Task: estimate the r²SCAN result for Ba2Au3Zn4In (space group No. 115).
Answer: absorption cross section per unit volume of a small sphere in water from 400 to 700 nm 22 μm²/μm³ and absorption cross section per unit volume of a small sphere in water from 700 to 1350 nm 4.5 μm²/μm³

Q: What does r²SCAN give for Sr3Ir4Ga4 (space group No. 217) (remark: metallic, and in good metals electrons carry most of the heat)?
A: The κel at room temperature from the Wiedemann–Franz relation is 9.4 W/(m·K), the ratio of bulk to shear moduli (K/G) is 2.40, the vl is 4.26 km s⁻¹, the shear wave velocity is 2.21 km s⁻¹, the Debye sound velocity vD is 2.47 km s⁻¹, the TD is 266 K and the minimum lattice thermal conductivity is 0.63 W/(m·K).

Q: What does r²SCAN give for Zr3NiPt2ZnAl2 (space group No. 38)?
A: The absorption cross section per unit volume of a small sphere in water from 400 to 700 nm is 14 μm²/μm³ and the absorption cross section per unit volume of a small sphere in water from 700 to 1350 nm is 4.0 μm²/μm³.

Q: What does r²SCAN give for Ba2Pb (space group No. 62)?
A: The principal component of the electric field gradient at the lead site is 3.07 ×10²¹ V/m² and the Pb quadrupolar asymmetry parameter ηQ is 0.86.

Q: What does r²SCAN give for Ag5TeO4 (space group C2/m)?
A: The visible transmittance T_vis at a film thickness of 10 nm is 69 %, the spectral width of the hyperbolic regime is 0.95 eV and the absorptive part ε2 of the interband dielectric function averaged from 800 to 2500 nm is 5.2.

Q: What does r2SCAN+rVV10 shifted to the HSE06 gap give for MgIn2S4 (space group No. 121)?
A: The optical absorption edge at 1 μm⁻¹ (direct transitions only) is 2.83 eV, the calculated optical absorption onset relative to Eg is 0.04 eV, the optical absorption edge at 10 μm⁻¹ (direct transitions only) is 3.92 eV, the coefficient of direct absorption for 589 nm light is 0.00 per μm and the limiting efficiency of a 0.5-micrometre-thick solar cell based on the direct absorption spectrum is 6.5 %.

Task: estimate the r2SCAN+U result for Lu2FeTiO6 (space group No. 2).
Answer: mh* along [110] 6.8 m0

Q: What does r²SCAN give for V10Ga6N (space group No. 162)?
A: The 3d-projected electron count per V site in the occupied bands is 3.9, the band center ε_3d − EF of occupied V states is -1.62 eV, the 4s-projected electron count per Ga site in the occupied bands is 1.1, the band center ε_4s − EF of occupied Ga states is -7.01 eV, the 4p-projected electron count per Ga site in the occupied bands is 2.5 and the band center ε_4p − EF of occupied Ga states is -2.89 eV.